DFT results

trigonal Sr2CdZnO2S2 (P3m1) by DFT (LDA) → calculated band-gap energy 2.18 eV
tetragonal MnNiZn6 (I4/mmm), at 12 GPa by MGGAC → magnetization M 0.00 μB/atom
BeHgPbSe4 (C2) by optB86b-vdW (remark: doubtful: the gap is so narrow that the bands may be crossed or inverted) → calculated band-gap energy 0.08 eV
rhombohedral Na2ZnMnCl6 (R3) by DFT-PBEsol → maximum local spin moment 4.392 μB, MAE per atom (> 0 for easy axis) -0.001 meV per atom, K_MCA (> 0 for an easy axis) -0.009 MJ/m³, orbital magnetic moment of the most magnetic element 0.003 μB
Sc2CrCu9 (P4/mmm), on the lattice of Sc2CrNi9 by AM05 → calculated band-gap energy 0.00 eV
orthorhombic LaFeSe3 (Pnma) by DFT-r2SCAN (remark: doubtful: it includes the strain energy of another functional's geometry) → E_form -1.24 eV/atom
rock salt baria (Fm-3m), +3% shear strain between [001] and [110] by DFT (LDA) → strain energy per atom 2.119 meV per atom, shearing stress 1.113 GPa
monoclinic AlVNb2O8 (Cm), spins ferromagnetic by mBJ → maximum local spin moment 1.726 μB